Computed values

GaIrRuV (F4̄3m), (110)-oriented surface, slab thickness = 8.5 Å; r²SCAN; surface energy σ 2.04 J/m^2
CuPt₄Se₈ (R3̄m), neutral point defect Cu_Se (3-fold site), 26-atom cell, chemical potentials of the pure elements; r2SCAN+SOC (remark: doubtful: it includes the strain energy of another functional's geometry); defect formation energy 2.28 eV
Ni₂Hf₂SiGe₃ (Pm); PET-OMat-S (machine-learned potential); volume 15.7 Å3/atom
Pd₂La₂PAsO₂ (P4mm), neutral point defect V_La (site 1 of 2), supercell size: 32 atoms; PBEsol; DOS within ~0.4 eV of EF 0.341 states/eV per atom
h-BN (P63/mmc), sheet, 5 layers; HSEsol; conduction band minimum below the vacuum level 1.21 eV [lab value: BN (cubic, F-43m): electron affinity -0.3 eV]
Ca₂SrTe₃ (P3̄m1); DSH; calculated largest Eg near the Fermi energy 2.838 eV; calculated energy gap between occupied and unoccupied states 2.838 eV
HfSe3, sheet; TM; ionization potential 5.37 eV
SnAg₂ (I4/mmm), (100)-oriented surface, slab thickness = 9.1 Å; HISS+SOC; DOS within ~0.2 eV of EF 0.249 states/eV per atom
PbGe₃STe₂Se (Cm); PET-OMat-S (machine-learned potential); θD from elastic constants 169.4 K
SnMoSe3Te (P3m1), Bi substituting for Te, 1 in 4; r2SCAN+rVV10; DOS within ~0.4 eV of EF 0.269 states/eV per atom
Nb₃Ta₃Hf₂C₈ (C2/m); PET-OMat-S (machine-learned potential); GH 177.0 GPa; Young's modulus (Voigt–Reuss–Hill average) 438.8 GPa; Poisson's ratio from the Hill-averaged bulk and shear moduli 0.239
AgAt (F4̄3m), (110)-oriented surface, slab thickness = 7.0 Å; r²SCAN; average distance from each atom to its closest neighbor 2.873 Å; height difference between the highest and lowest nuclei in the film 5.209 Å; minimum atomic pair distance r_min 2.864 Å
Al₂La₃Mg (P3̄m1), neutral point defect V_Al (site 3 of 3), supercell size: 48 atoms; r²SCAN; average outward relaxation of the first-neighbor shell around the defect -0.001 Å; largest atomic shift in the host crystal 0.196 Å
Nb2Pd (Fmmm), (100) surface, 3.6 Å film; HSE06; calculated bandgap 0.00 eV
Ga₇Pt₂Sc (I4/mmm), neutral point defect Sc_Ga (10-fold site), supercell size: 30 atoms; r²SCAN; average outward relaxation of the first-neighbor shell around the defect 0.027 Å; largest atomic shift in the host crystal 0.045 Å
In₃CuAu₁₂ (P4/mmm); WC; DOS within ~0.4 eV of EF 0.323 states/eV per atom